{"compound": "tetragonal PdRhAs", "space_group": "P4/nmm, No. 129", "method": "r2SCAN", "lattice constant a [Å]": 3.887, "lattice constant c [Å]": 6.170, "density [g/cm³]": 10.13, "mean distance to the nearest neighbour [Å]": 2.413}